Simulation summary

DFT-r2SCAN predicts that C migration by the interstitial mechanism in Ni2Si (Pnma) (remark: not checked against measurements) has an Em in the (100) plane (w/o ZPE) of 1.34 eV and an Em in the (100) plane (incl. ZPE) of 1.30 eV.